First-principles data

r²SCAN run on RbLaOs2O7 (P4/mmm) finished: net magnetic moment μ = 0.0 μ_B/atom